Crystal; Symmetry; Case; Theory; Remark; Result
α-cristobalite SiO2(101) with 4.9 single silanols per nm²; -; Nb atom (bonded to 5 Cl, and to O of the surface) of intact adsorbed NbCl5, coverage 0.61 per nm²; PBEsol ΔSCF on r2SCAN+rVV10 geometries; "its lab check passed, but had no case like this; its calibration, in a metal, may not carry over; less sure for a transition metal in a compound"; BE(Nb 3d5/2) relative to E_vac of the surface prior to adsorption (single-line experimental calibration) 213.29 eV
(-111) facet of monoclinic HfO2 hydroxylated to 2.3 terminal and 2.3 bridging OH sites per nm²; -; "band of the bend of OH bonded to two Hf (mixed with the skeletal bend at OH bonded to two Hf; symmetric Hf-O stretch of OH bonded to two Hf; the 5th highest in wavenumber of 5 such; 2 modes per cell) at the reacting site after the step O-H* + HfCl4 → O-HfCl3* + HCl, 1.3 nm² cell"; rev-vdW-DF2; "not checked against measurements; the product may have lower forms; less sure, as it couples to atoms that were held"; infrared intensity per cell for polarization perpendicular to the surface 20 km/mol
orthorhombic ZrSi2; Cmcm; chlorine at an interstitial site (Cl(i)); DFT (PBEsol); "not checked against measurements; a host atom left its site as it relaxed"; "ΔEf relative to the most stable Cl site (Zr-rich limit set by E_f = 0 for a native defect) 3.62 eV; ΔEf relative to the most stable Cl site (Si-rich limit set by E_f = 0 for a native defect) 2.01 eV; E_f − E_f,min for Cl sites at mid-range chemical potentials 2.71 eV"
polar orthorhombic (Pca21) HfO2 with Ti on 6.25% of the cation sites; -; (111) film at +1% biaxial strain, one quasi-random Hf30Ti2O64 cell; DFT (PBEsol); not checked against measurements; "average low-frequency dielectric constant at constant strain 26.1; ε⊥ (static, normal to the film plane, fixed strain) 24.5; average high-frequency dielectric constant ε∞ 5.28; ε11^S (static, a = long axis) 22.5; static dielectric constant along b at fixed strain 28.9; static relative permittivity εr along the polar c-axis at constant strain 26.8"
amorphous Al2O3 with 7.2 OH per nm², carrying the product of Ru(dmbd)(CO)3 → Ru(dmbd)(CO)2* + CO; -; reaction Ru(dmbd)(CO)2* + H2 → RuH(CO)2(dmbd·H)*, 1.11 nm² cell; optB88-vdW//r2SCAN+rVV10; "not checked against measurements; one patch of a glass that a learned potential made; the slab has a lower form"; reaction energy to the adsorbed products, relative to the separated reactants -0.12 eV
Si-I; -; iron at an interstitial site complexed with a substitutional aluminum atom (Fe(i)–Al(Si)), charge +1, spin 2, about Cs symmetry, nucleus: Si with 4 Si at 2.34 to 2.41 Å and 1 Fe at 2.47 Å, 2.47 Å from the atom with the most spin, mean of 2 alike; DD-PBE0 on HSE06 geometries; the isotropic part lacks core polarization; "isotropic hyperfine interaction with the ²⁹Si nucleus 3.05 MHz; ²⁹Si anisotropic hyperfine parameter b (with A∥ = a + 2b) 1.09 MHz"
reaction Ni(Cp)* → Ni* + (Cp)* on Al/Ni-terminated NiAl(110) precovered with 12.8 Al per nm²; -; 0.94 nm² cell; r2SCAN+rVV10//rev-vdW-DF2; "the same calculation in rev-vdW-DF2 missed its lab check on clean surfaces' barriers; the barrier may be too high, as the path starts above the reactants' lowest state; the saddle is mainly another motion than the bond's breaking; it binds differently on the clean surface"; TS energy shift, covered minus clean surface, gas-referenced -1.51 eV
a single Cu adatom on monolayer MoTe2; -; -; r2SCAN+rVV10; -; "nearest-neighbour distance to Te at the preferred adsorption site 2.47 Å; Δz from the clean surface's topmost atom, at the most stable binding site 1.22 Å; Bader charge at the most stable site 0.14 e; adatom spin moment magnitude (Hirshfeld) at the preferred adsorption site 0.21 μB"
Al; Fm-3m; cleavage through a sheet of interstitial N in the (111) plane, 3.63 N per nm² or 1 per 4 primitive cells of the plane, neutral cell, cut between atomic planes 2.30 Å apart; r2SCAN+rVV10 on r2SCAN geometries; not checked against measurements; "change in work of separation per N solute atom vs. the undoped crystal, without surface relaxation -0.28 eV; maximum traction under rigid separation (estimated at the r2SCAN peak-traction opening) 14.9 GPa; relative change in peak traction compared with the pure crystal, estimated at the r2SCAN peak opening 6.2 %"
non-crystalline InGaZnO4; -; "Zn atom (neighbours O at 1.86, 1.91, 1.99 and 2.11 Å; nearest metal In at 2.97 Å; 2.72 Å from the defect) at interstitial H (charge 0; as H on metal; nearest metals Zn at 1.7 Å, Zn at 2.7 Å, Zn at 2.8 Å, Ga at 2.9 Å and Zn at 3.0 Å)"; HSE06 on r2SCAN geometries; "a learned potential made the glass; the isotropic part lacks core polarization; this form is never the stable one in HSE06"; "a_iso(⁶⁷Zn) -7.5 MHz; smallest-magnitude principal value of the ⁶⁷Zn hyperfine tensor -7.3 MHz; ⁶⁷Zn hyperfine tensor eigenvalue of second-largest magnitude -7.5 MHz; principal ⁶⁷Zn HFCC (largest in magnitude) -7.9 MHz"
Lu4Ru7Ge6; Im-3m; r2SCAN structure; r2SCAN + spin-orbit coupling + Boltzmann transport with a constant mean free path; "the same calculation in r2SCAN missed its lab check; the mean Hall coefficient's sign depends on the scattering that is assumed"; ordinary Hall coefficient R0 in the weak-field limit at 295 K (negative for electron-like carriers) 1.33 ×10⁻¹⁰ m³/C
HfO2:Sr (Pca2₁, 3.12% cation-site substitution, 1.56% of O sites vacant for charge balance); -; (111) film at -1% biaxial strain, one quasi-random Hf31SrO63 cell, single domain, axis 1 the long one and 3 along the polarization as counted from fluorite; DFT-LDA; not checked against measurements; "piezoelectric tensor element e33 -1.69 C/m2; piezoelectric tensor element e31 -1.06 C/m2; piezoelectric tensor element e32 -1.52 C/m2; piezoelectric tensor element e15 -0.11 C/m2; piezoelectric tensor element e24 0.64 C/m2"